Calculated properties

HISS predicts that C interstitial near the 4H-SiC(112̄0)/nitrided SiO₂ interface (0.9 Å into the amorphous SiO2 from interface 2, bonded to 1 N at charge +2, bonded to 1 H + 1 O + 2 Si at charge -2) (remark: one site in one model; the same calculation in HSE06 missed its lab check) has a +2/+1 trap level above the valence band edge of 4H-SiC of 0.39 eV and a +1/0 trap level above the valence band edge of 4H-SiC of 0.30 eV.
r2SCAN gives a near-interface carbon interstitial in Al₂O₃/4H-SiC(0001) (2.8 Å into the amorphous Al2O3 from interface 1, the Si face, (0001), of 4H-SiC against Al2O3, bonded to 1 Al + 2 O at charge +2, bonded to 2 Al + 1 H + 1 O at charge -2) (remark: one site in one model; a metastable level in HSE06; its depth differs with its charge; the same calculation in HSE06 missed its lab check) a +2/+1 trap level above the valence band edge of 4H-SiC of 0.57 eV.